Calculated properties

Calculations on Al₄GaFe₅ (P4/mmm) with DFT (r2SCAN) (remark: doubtful: it relaxed to a cell whose proportions differ from the given one's by over 8%) yield a density of states N(E) averaged over approximately EF ± 0.2 eV of 0.834 states/eV per atom, a spin polarization near the Fermi level of -54.04 %, a C11 of 11.92 GPa, a C12 of 256.0 GPa, a C13 of 44.96 GPa and a C33 of 219.5 GPa.
With MS-B86bl, we obtain for the (110) surface of CaSc2Pt3 (P4/mmm) (9.2 Å film) (remark: doubtful) a density of states N(E) averaged over approximately EF ± 0.2 eV of 0.503 states/eV per atom.
Calculations on a (001) slab of CuZrHfSi₄ (about 7 Å thick (on the ordered crystal's own axes)) with hybrid DFT (HSE06) yield a density of states N(E) averaged over approximately EF ± 0.2 eV of 0.300 states/eV per atom.
Calculations on the (112̄0) face of Ni₆Pd (R3̄m) (3.8 Å film) with DFT (PBEsol) yield a density of states N(E) averaged over approximately EF ± 0.2 eV of 1.762 states/eV per atom, a spin polarization near the Fermi level of -77.74 % and a largest local magnetic moment (spin contribution) of 0.875 Bohr magnetons.
Calculations on the (110) face of GaCu₂Zr (Fm3̄m) (4.3 Å film) with DFT-LDA yield a density of states N(E) averaged over approximately EF ± 0.2 eV of 0.795 states/eV per atom.
Calculations on the (100) surface of Co3Ag2Cu2 (I4mm) (4.0 Å film) with hybrid DFT (HSE06) yield a density of states N(E) averaged over approximately EF ± 0.2 eV of 0.328 states/eV per atom, a spin polarization near the Fermi level of -9.98 % and a largest local magnetic moment (spin contribution) of 2.165 Bohr magnetons.
Calculations on the (100) surface of Sr2IrCuO6 (I4/m) (8.0 Å film) with DFT (PBEsol) (remark: not the ground state) yield a density of states N(E) averaged over approximately EF ± 0.2 eV of 0.509 states/eV per atom, a spin polarization near the Fermi level of 22.91 % and a largest local magnetic moment (spin contribution) of 0.871 Bohr magnetons.
Calculations on the (001) surface of CaIrInGa2Al (Pmma) (14.2 Å film) with optB88-vdW yield a density of states N(E) averaged over approximately EF ± 0.2 eV of 0.411 states/eV per atom.
Calculations on CuCoTi₆ (I4/mmm) with r2SCAN+rVV10 yield a density of states N(E) averaged over approximately EF ± 0.2 eV of 0.913 states/eV per atom.
With hybrid DFT (HSE06), we obtain for the (100) face of TaSiP (P4/nmm) (8.5 Å film) a density of states N(E) averaged over approximately EF ± 0.2 eV of 0.321 states/eV per atom.
With HSE06+D3(BJ), we obtain for a two-dimensional structure of WNbSSe₃ (Pmn2₁) (1 layer) a density of states N(E) averaged over approximately EF ± 0.2 eV of 0.324 states/eV per atom.
Calculations on a (001) film of Cu2Al (about 8 Å thick ({0001} on the underlying hexagonal axes)) with hybrid DFT (HSE06) yield a density of states N(E) averaged over approximately EF ± 0.2 eV of 0.296 states/eV per atom.
With hybrid DFT (HSE06), we obtain for a (10-10) film of Sc3RhAl3Sn2 (about 12 Å thick (on the ordered crystal's own axes), with Lu for the outermost Sc) a density of states N(E) averaged over approximately EF ± 0.2 eV of 0.384 states/eV per atom.
With DFT-LDA, we obtain for Cu2GeS2Se (Imm2) a density of states N(E) averaged over approximately EF ± 0.2 eV of 0.056 states/eV per atom.
With DFT-LDA, we obtain for the (112̄0) face of SnTi₄N₂O (P6̄m2) (7.6 Å film) a density of states N(E) averaged over approximately EF ± 0.2 eV of 0.644 states/eV per atom.
With DFT (r2SCAN), we obtain for the (101̄0) face of ZnAu₄LaMg₂ (R3̄m) (3.9 Å film) a density of states N(E) averaged over approximately EF ± 0.2 eV of 0.434 states/eV per atom.